First-principles data

1. Ba$_3$Cu$_4$P$_4$ in P$\bar{3}$m1, strontium-for-barium substitution (site 2 of 2), on 1 of 9 sublattice sites: hybrid DFT (HSE06) DOS within ~0.4 eV of E$_F$ 0.303 states/eV per atom
2. Ni2Sn3, (0001) film, about 11 Å thick, with Pd for the outermost Ni: DFT (r2SCAN) workfunction 3.99 eV
3. NbAs2 in C2/m, Fe substituting for As (8-fold site), 1 in 24: DFT (r2SCAN) ΔE$_{sub}$ 2.65 eV
4. CaScSe$_2$ in R$\bar{3}$m, (11$\bar{2}$0) slab, 3.9 Å thin film: hybrid DFT (HSE06) DOS within ~0.2 eV of E$_F$ 0.646 states/eV per atom
5. Pd$_2$Te$_3$ in R$\bar{3}$m, neutral vacant tellurium site (6-fold site), simulation box of 35 atoms: DFT (PBEsol) DOS within ~0.4 eV of E$_F$ 0.548 states/eV per atom
6. Ag$_3$SbTe$_4$ in C2/m, neutral vacant tellurium site (next to 5 Ag and 1 Sb), 24-atom supercell, referenced to the pure elements: AM05 (remark: doubtful: it includes the strain energy of another functional's geometry) energy of formation 0.98 eV
7. Ti2Ni in I4/mcm: hybrid DFT (HSE06) computed VBM–CBM gap 0.00 eV
8. In4BSb5 in Cm, Cd substituting for In (site 1 of 2), 1 in 12: DFT (r2SCAN) DOS within ~0.4 eV of E$_F$ 0.188 states/eV per atom
9. TiAuZnGa in Pmmm, neutral Zn-on-Ga antisite, 32-atom cell, from the pure elements: DFT (r2SCAN) energy of formation 0.49 eV
10. ZrNb$_4$Mn$_5$ in P4/mmm: DFT (PBEsol) (remark: without LO-TO splitting) highest-frequency Γ mode without LO–TO splitting 301 cm-1
11. Co7Pt in Fm-3m, Fe substituting for Co (next to 12 Co), 1 in 28: PBEsol+DMFT largest lasting magnetic moment of any d shell in the paramagnetic regime 2.437 μ_B, largest equal-time local magnetic moment of any d shell 2.721 μ_B
12. Mg3HfAu4 in P4/mmm, Ag substituting for Mg (site 1 of 2), 1 in 12: MACE-MPA-0 (machine-learned potential) ΔE$_{sub}$ 1.03 eV
13. Mg$_5$Sc$_4$ in I4/mmm, neutral vacant magnesium site (next to 6 Mg and 6 Sc), 27-atom supercell, Sc-rich conditions: PET-OMat-S (machine-learned potential) energy of formation 1.47 eV
14. FeCuO in P4/nmm: rVV10 (remark: not the ground state) lowest optical phonon frequency at Γ (imaginary shown as negative) -163.4 cm-1
15. Y6Rh5Pd in Cmmm, (010) surface, 14.4 Å film: HISS (remark: doubtful: it includes the strain energy of another functional's geometry) specific surface energy 1.36 J m-2
16. Ga$_3$Al$_2$AsNP$_3$ in C222$_1$: revPBE0 computed VBM–CBM gap 2.56 eV